Calculated properties

- KNa2PO4 [I-42m]: DFT (r2SCAN) cell volume per atom 13.8 Å3/atom
- ClNU [#166]: r2SCAN+rVV10 (remark: the magnetic order is undecided) total magnetic moment per atom 0.67 μB per atom
- NiAs-type CrSb: DFT (r2SCAN) total magnetic moment per atom 0.00 μB per atom
- AlFe2V [#123]: DFT (r2SCAN) formation energy per atom -0.19 eV per atom
- ClCuHgSe [#55]: hybrid DFT (HSE06) calculated bandgap energy 1.83 eV
- FNZr [#164]: r2SCAN+rVV10 formation energy per atom -2.74 eV per atom
- AcTh2PS4 [Pna21]: r2SCAN+rVV10 (remark: the crystal is unstable) decomposition energy for release of solid S 1.30 eV per S atom
- Ba3TiO5 [I4cm]: DFT (r2SCAN) cell volume per atom 17.7 Å3/atom